Calculated properties

At the ωB97M-V//ωB97X-D3(BJ) level, the dissociative (e,2e) reaction of gas-phase CF₂ClBr leading to neutral CF₂Br and the Cl⁺ ion shows a thermochemical threshold energy at 0 K of 16.47 eV.
At the r2SCAN + T-matrix and Boltzmann transport level, an As substitutional on N in wurtzite gallium mononitride (direction-averaged, at a neutral defect density of 1e20 cm^-3) (remark: this method missed its lab check) shows a reduction of the lattice thermal conductivity at 300 K of 48 % and an added thermal resistivity at 300 K of 3.8 m K/kW.
At the r2SCAN+rVV10 level, a free-standing (-111) film of 5 cation layers cut from monoclinic (P21/c) Hf0.5Zr0.5O2 (Hf and Zr in alternate planes, with 2 H2O taken up on each face per 44 Å² cell) (remark: not checked against measurements; rough) shows an energy of a triplet state above the singlet of 4.6 eV.
At the r²SCAN level, elemental silicon [Fd3̄m, #227] ([111] tensile test at a constant confining pressure of 4 GPa, other stresses relaxed, stress and strain measured from the hydrostatically compressed state) shows a volume change (at 15% tensile strain) of 10.3 %, a volume change (at 17.5% tensile strain) of 12.3 %, a volume change (at 20% tensile strain) of 14.2 %, a volume change (at 22.5% tensile strain) of 16.2 % and a volume change (at 25% tensile strain) of 17.9 %.
At the optB88-vdW//rev-vdW-DF2 level, Al(C2H5)2Cp adsorbed on Al/Co-terminated CoAl(110) (remark: the same calculation in rev-vdW-DF2 missed its lab check) shows a formation energy (against Al(C2H5)2Cp(g)) of -2.81 eV and a formation energy (against Al(s), CH4(g) and H2(g)) of 5.61 eV.
At the harmonic free energies on RPBE//rev-vdW-DF2 level, CoSi₂(110) slab with Co/Si termination and a CO adsorbate layer (1.21 nm² surface supercell) (remark: not checked against measurements; rough, and ignores reactions) shows an equilibrium coverage (200 °C, under 10 Pa of CO) of 4.9 per nm², an equilibrium coverage (300 °C, under 10 Pa of CO) of 4.9 per nm² and an equilibrium coverage (400 °C, under 10 Pa of CO) of 0.0 per nm².
According to r2SCAN+rVV10, the reaction C-H* + RuO4 → C-(RuO4·H)* at a full inhibitor layer of pivalic acid (bound by tBuCOOH + OH* → C5H9O2* + H2O; 0.7 per nm²) on SiOCH, modeled as methylated amorphous SiO₂ with 2.8 Si-CH₃ and 1.4 OH per nm² (1.45 nm² surface unit cell) (remark: one patch of a glass that a learned potential made; the slab may have a lower form) has a Bader charge of the reacting C atom at the transition state of -0.80 e and a Bader charge of the reacting H atom at the transition state of 0.44 e.
At the optB88-vdW//rev-vdW-DF2 level, F atom transfer from adsorbed CCCC(CF₂)O to the Al-terminated θ-CuAl₂(001) surface, leaving CCCC(CF)O* (remark: the same calculation in rev-vdW-DF2 missed its lab check) shows an activation barrier from the adsorbed reactant of 0.36 eV.
According to TASK on r2SCAN geometries, Si3Ge (P-4m2) with Ga on 1.04% of the Si sites (3.8×10²⁰ cm⁻³) (ordered alloy, periodic array of neutral dopants, site beside 2 Si and 2 Ge, at the undoped r2SCAN lattice, site symmetry mm2, no spin-orbit coupling) (remark: not checked against measurements; another form is close in energy, and other methods may prefer it) has a Fermi level below the valence band edge (undoped host with as many holes in jellium) of 0.209 eV.
According to ωB97X-D3(BJ), gaseous GeCl3(NMe2)⁻ (doublet, anion of: trichloro(dimethylamino)germane) has a zero-point energy of 2.327 eV.
According to rev-vdW-DF2 on r2SCAN+rVV10 geometries, one Au atom on free-standing nanoporous graphene with a H-terminated one-ring pore (6 C atoms removed, 6 rim atoms each bonded to one H) (remark: the same calculation in r2SCAN+rVV10 missed its lab check) has a binding energy (at its deepest site, against the free atom, positive if bound) of 0.78 eV, an energy relative to the free atom (at the transition state for passing through) of 0.76 eV, an energy relative to an adatom on the pristine sheet (at its deepest site) of -0.41 eV and an energy relative to an adatom on the pristine sheet (at the transition state for passing through) of 1.14 eV.
At the rev-vdW-DF2 level, TiCl4 adsorbed on bare θ-TaN(0001), ending in Ta (coverage 1.12 per nm², intact) (remark: partly dissociated, with a bond stretched by over 18%; the surface is metastable, as it has a lower form; at best metastable, as a reacted form is lower in r2SCAN+rVV10) shows a shortest bond from adsorbate Ti to surface Ta of 2.65 Å.
According to transition-state theory on RPBE with r2SCAN+rVV10's prefactor, a single Cu adatom on Cu(100) with the in-plane lattice expanded by 1.5% in both directions (remark: not checked against measurements; the prefactor is assumed, and may be tenfold off) has a rate per path of exchange with a surface atom (25 °C) of 61 s⁻¹, a rate per path of exchange with a surface atom (100 °C) of 9000 s⁻¹, a rate per path of exchange with a surface atom (250 °C) of 2.7e+06 s⁻¹ and a rate per path of exchange with a surface atom (400 °C) of 6.3e+07 s⁻¹.
According to scalar-relativistic r2SCAN, a pair of neutral Sr and In atoms in vacuum (for the lowest-energy unrestricted determinant found) has an expectation value of S² (0.3 Å apart) of 0.78, an expectation value of S² (0.35 Å apart) of 3.78, an expectation value of S² (0.4 Å apart) of 3.75, an expectation value of S² (0.45 Å apart) of 8.76, an expectation value of S² (0.5 Å apart) of 3.76 and an expectation value of S² (0.6 Å apart) of 8.75.
According to ωB97M-V/SMD//B3LYP-D4, the first intermediate in the aqueous cleavage of the Ge-Ge bond of GeHF2-GeH3 (a cluster model of germanium) by HF (3 further explicit waters, etchant at 1 mol/L, associative path; at this point: adduct) has a Ge-Ge Wiberg bond order (bond to the leaving group) of 0.94, an intrinsic atomic orbital charge on the central Ge of 1.15 e and an intrinsic atomic orbital charge on the leaving Ge of 0.26 e.
At the LAK on r2SCAN geometries level, an In atom (neighbours O at 2.04, 2.12, 2.16 and 2.49 Å; nearest metal Ga at 3.09 Å; 1.72 Å from the defect) with the most spin in its sphere at an O vacancy (charge +1; the missing O was bonded to 2 In and 1 Ga; nearest metals In at 1.7 Å, Ga at 1.8 Å, In at 2.5 Å, Ga at 2.9 Å and Zn at 3.0 Å) in non-crystalline In–Ga–Zn oxide with [In]:[Ga]:[Zn] = 2:3:1 (remark: a learned potential made the glass; this form is never the stable one in HSE06) shows a net s spin on the atom (in its PAW sphere) of 0.074 electrons, a net p spin on the atom (in its PAW sphere) of 0.061 electrons and a net d spin on the atom (in its PAW sphere) of 0.005 electrons.
At the HSE06 + transition-state theory with r2SCAN prefactors level, vacant O site in amorphous Ga–Zn oxide (Ga:Zn = 1:2) (156-atom model no. 4) (remark: a learned potential made the glass; not checked against measurements) shows an activation energy of the defect's diffusivity (charge +2, 100 to 400 °C) of 1.97 eV and a log10 of the diffusivity's Arrhenius prefactor in cm²/s (charge +2, 100 to 400 °C) of 0.5.
According to LC-ωPBE-D3(BJ)/SMD//B3LYP-D4, the reaction SiH(NH₂)₂(NHSiH₃) + H₃PO₄ → SiH₃(NH₂) + P(O)(OH)₂(OSiH(NH₂)₂) in water (in pure water, 1 M undissociated molecules, continuum solvation only) (remark: checked against only a few measurements) has a Gibbs energy of reaction at 25 °C of -62.2 kJ/mol.
According to DD-RSH-CAM, a Na substitutional on Al in CuAu-ordered GaAlAs₂ (chemically ordered alloy) (remark: this charge state isn't settled) has a distance from the Na atom to its nearest neighbour, As (charge -2) of 2.61 Å and a displacement of the Na atom from the lattice site (charge -2) of 0.02 Å.
At the PBE0-D3(BJ)//ωB97X-D3(BJ) level, dissociative ionization of gas-phase SeOBr₂ by electron impact to give SeOBr⁺ + Br + 2e⁻ (remark: not checked against measurements) shows a thermochemical threshold energy at 0 K of 11.16 eV.
According to collision-limit rate theory on ωB97M-V//ωB97X-D3(BJ), the vapor-phase conversion of CuCl and BH₃ into CuH and BH₂Cl by exchange of ligands (remark: not checked against measurements; no saddle was found, and the real rate may be far lower) has a log10 of an upper bound on the rate constant in cm³ molecule⁻¹ s⁻¹ (100 °C, high-pressure limit) of -12.1, a log10 of an upper bound on the rate constant in cm³ molecule⁻¹ s⁻¹ (200 °C, high-pressure limit) of -11.4, a log10 of an upper bound on the rate constant in cm³ molecule⁻¹ s⁻¹ (300 °C, high-pressure limit) of -11.0 and a log10 of an upper bound on the rate constant in cm³ molecule⁻¹ s⁻¹ (400 °C, high-pressure limit) of -10.7.
According to rev-vdW-DF2, adsorbed CO on the (111) surface of rhodium (1.01 nm² surface supercell) (remark: lies above a mixture of thinner and denser layers in rev-vdW-DF2) has a work function (13.9 per nm²) of 7.06 eV and a mean Bader charge per adsorbate (13.9 per nm²) of -0.15 e.
According to HSE06 ΔSCF on r2SCAN+rVV10 geometries, a C atom (bonded to 4 C) of intact adsorbed tBuCOOH on hydroxylated m-HfO₂(1̄11) with terminal and bridging OH coverages of 2.3 and 2.3 nm⁻² (adsorption density 0.76 nm⁻²) (remark: its lab check passed, but had no case like this; at best metastable, as a reacted form is lower) has a core-level C 1s binding energy (from the vacuum level of the adsorbate-free surface, calibrated to one measured line) of 290.82 eV.
According to ωB97M-V/SMD//B3LYP-D4 with 12 explicit outer waters, the dication [In(C₃H₆NO₃)(H₂O)₄]²⁺ in water (octahedral, singlet, ligand bound by 1 amine N and 1 carboxyl O, protonated at alcohol O; ligand, in any protonation state: L-serinate) has a total intrinsic atomic orbital charge on the outer waters of 0.66 e.